| Compound | Symmetry | System | Functional | Result |
|---|---|---|---|---|
| orthorhombic TaNb3AsBi3 | Pmm2 | - | HISS+SOC | calculated band gap 0.00 eV |
| LiAgAl2Te3Se | Cm | - | PET-OMat-S (machine-learned potential) | shear modulus (Hill average) 15.38 GPa; Young's modulus (Hill average) 40.47 GPa; highest zone-centre vibration of the computed cell 361.4 cm⁻¹; energy of mixing from LiAgAl2Se4 and LiAgAl2Te4 in the I-42m structure 7.224 meV/atom; Poisson's ratio (Hill average) 0.316; longitudinal speed of sound in a polycrystal 3.560 km/s |
| TaV3Zn2C2 | P3m1 | - | MACE-MPA-0 (machine-learned potential) | volume 12.9 Å³/atom |
| triclinic WNbZrSnS8 | P-1 | - | DFT (PBEsol) | formation energy -0.89 eV/atom |
| Li5Cu3 | P4/mmm | - | DFT (PBEsol) | phonon-limited resistivity at 300 K 8.2 μΩ cm |
| monoclinic ordered Ba0.375Sr0.625Pb2 | Pm | constrained to the Ba3Sr5Sn16 lattice | HISS | calculated band gap 0.00 eV |
| tetragonal LaScCuSi2 | I-4m2 | - | r2SCAN meta-GGA | resistivity from phonons at 300 K (in the basal plane) 95.51 μΩ cm; resistivity from phonons at 300 K (along c) 41.74 μΩ cm; electron-phonon coupling constant λ 0.469; electrons' mean free path at 300 K 4.025 nm |
| Ca2Ga3Ge | Cm | - | PET-OMAD-S (machine-learned potential) | lowest optical phonon at the zone centre (negative if imaginary) 79.85 cm⁻¹ |
| tetragonal K5AgO2Po | P4/mmm | - | r2SCAN meta-GGA | formation energy -1.10 eV/atom |
| tetragonal Ru2Al3 | I4/mmm | - | r2SCAN+D3(BJ) | density of states within about 0.2 eV of the Fermi level 0.241 states/eV per atom |
| orthorhombic Hg3Zn2Se2Te3 | Imm2 | - | DFT (PBEsol) | shear modulus (Hill average) 17.11 GPa; Young's modulus (Hill average) 45.99 GPa; Poisson's ratio (Hill average) 0.344; longitudinal speed of sound in a polycrystal 3.159 km/s; transverse speed of sound in a polycrystal 1.539 km/s; elastic Debye temperature 167.0 K |
| monoclinic MgCd2Se2Te | Cm | - | HSE06 hybrid DFT | calculated band gap 1.91 eV |